DFT results

We ran LAK on r²SCAN geometries on a Zn atom (bonded to 4 O; 3.64 Å from the defect) at interstitial H (charge -1; as a hydroxyl; nearest metals Zn at 2.4 Å, Zn at 2.4 Å, Zn at 2.6 Å, Zn at 2.8 Å and In at 2.9 Å) in amorphous In-Zn-O with In:Zn = 1:5 (remark: such values missed their lab check; a learned potential made the glass; it may ionize in a larger cell; metals trap two of the electrons, and in HSE06 such forms are almost never as stable as charge +1) and found that its quadrupole coupling C_Q of ⁶⁷Zn is -15.7 MHz.

When a Zn atom (bonded to 4 O at 1.88 to 2.10 Å) (the higher in coupling of 2 such) in amorphous Ga-Zn-O with Ga:Zn = 1:5 (quenched structure 5, no defects) is calculated with r2SCAN (remark: such values missed their lab check; a learned potential made the glass; the sign means little, as η is near 1), the quadrupole coupling C_Q of ⁶⁷Zn is 24.2 MHz and the field-gradient asymmetry η is 0.93.

We ran HSE06 on r²SCAN geometries on a Zn atom (bonded to 4 O at 1.91 to 2.10 Å) in amorphous In-Zn-O with In:Zn = 1:2 (quenched structure 4, no defects) (remark: such values missed their lab check; a learned potential made the glass) and found that its quadrupole coupling C_Q of ⁶⁷Zn is 21.6 MHz.

When a Zn atom (bonded to 3 O and 1 H; to 4 O without the defect; 1.92 Å from the defect) at an O vacancy holding two H (charge 0; as two H on metals; the missing O was bonded to 1 Ga and 3 Zn; nearest metals Zn at 2.0 Å, Ga at 2.2 Å, Zn at 2.3 Å, Zn at 2.3 Å and Ga at 3.3 Å) in amorphous Ga-Zn-O with Ga:Zn = 1:2 is calculated with LAK on r²SCAN geometries (remark: such values missed their lab check; a learned potential made the glass), the quadrupole coupling C_Q of ⁶⁷Zn is 38.3 MHz.

We ran HSE06 on r²SCAN geometries on a Zn atom (bonded to 4 O at 1.93 to 2.09 Å) in a-InGaZnO (In:Ga:Zn = 1:3:6) (quenched structure 5, no defects) (remark: such values missed their lab check; a learned potential made the glass) and found that its quadrupole coupling C_Q of ⁶⁷Zn is 14.2 MHz.

When a Zn atom (bonded to 4 O; 3.00 Å from the defect) at an O vacancy with one H 3.4 Å away (charge -1; as H on metal; the missing O was bonded to 3 In and 1 Zn; the metals nearest to the vacant site are In at 1.7 Å, Zn at 2.0 Å, Zn at 2.2 Å, Zn at 2.7 Å and Zn at 3.0 Å) in amorphous In-Zn-O with In:Zn = 1:3 is calculated with r2SCAN (remark: such values missed their lab check; a learned potential made the glass; it may ionize in a larger cell; metals trap two of the electrons, and in HSE06 such forms are almost never as stable as charge +1), the quadrupole coupling C_Q of ⁶⁷Zn is -20.4 MHz and the field-gradient asymmetry η is 0.69.

When a Zn atom (bonded to 4 O at 1.89 to 2.00 Å) in amorphous Ga-Zn-O with Ga:Zn = 1:1 (quenched structure 8, no defects) is calculated with r2SCAN (remark: such values missed their lab check; a learned potential made the glass), the quadrupole coupling C_Q of ⁶⁷Zn is -17.8 MHz and the field-gradient asymmetry η is 0.14.